Computed values

crystal; case; method; remark; result
amorphous SiO2 with 1.4 free OH per nm²; etch step (*O)3SiF + HF(g) → (*O)2SiF2 + *OH (HF breaking the Si-O back bond), at the Si that starts bonded to F at 1.58, O at 1.62, O at 1.64 and O at 1.66 Å, whose 1.66 Å bond breaks, 1.45 nm² cell; r2SCAN+rVV10; "one patch of a glass that a learned potential made; one site of one small amorphous model; the surface is metastable, as it has a lower form; charges from the smooth valence density"; "Bader charge on the reacting Si in the TS 3.24 e; Bader charge on the reacting O in the TS -1.54 e; Bader charge on the reacting F in the TS -0.80 e; Bader charge on the reacting H in the TS 0.69 e"
a-Si3N4 with an areal density of 4.3 per nm² for NH2 and 4.3 per nm² for NH; "reaction C4H7O2* + H* → nPrCOOH at a full inhibitor layer of butanoic acid (bound by nPrCOOH + NH2* → C4H7O2* + NH3; 4.3 per nm²), 1.16 nm² cell"; r2SCAN+rVV10; "one patch of a glass that a learned potential made; the slab has a lower form"; "Bader charge on the reacting Si atom in the transition state 3.21 e; Bader charge on the reacting N atom in the transition state -2.27 e; Bader charge on the reacting H atom in the transition state 0.66 e"
otherwise H-covered 4H-SiC(000-1); reaction H(g) + SiH3* → SiH2* + H2(g) (abstraction by a radical) at a surface C atom, a neighbouring C bears H, 0.98 nm² cell; r2SCAN+rVV10; "the saddle may be that of another motion; charges from the smooth valence density"; net Bader charge of the reacting Si at the TS 2.63 e